Computed values

When the protolytic elimination of HCl from WO2(NH2)Cl + NH3 to form WO2(NH2)2 in the gas phase is calculated with transition-state theory with Eckart tunneling on PBE0-D3(BJ)//ωB97X-D3(BJ) (remark: the same calculation in ωB97M-V missed its lab check on rates), the log10 of the high-pressure-limit rate constant (cm³ molecule⁻¹ s⁻¹) at 100 °C is -20.7, the log10 of the high-pressure-limit rate constant (cm³ molecule⁻¹ s⁻¹) at 200 °C is -19.2, the log10 of the high-pressure-limit rate constant (cm³ molecule⁻¹ s⁻¹) at 300 °C is -18.1 and the log10 of the high-pressure-limit rate constant (cm³ molecule⁻¹ s⁻¹) at 400 °C is -17.4.
When Na on the In site (NaIn) in zinc blende indium phosphide (charge -1, spin 1/2, about C3v symmetry, nucleus: In with 4 P at 2.50 to 2.58 Å, 5.17 Å from the atom with the most spin, mean of 6 alike) is calculated with r2SCAN on HSE06 geometries (remark: the isotropic part lacks core polarization; in a test radical the isotropic part was over 25% off the all-electron value), the ¹¹⁵In isotropic hyperfine constant is -8.04 MHz and the anisotropic ¹¹⁵In hyperfine interaction constant b (A∥ = a + 2b) is -0.27 MHz.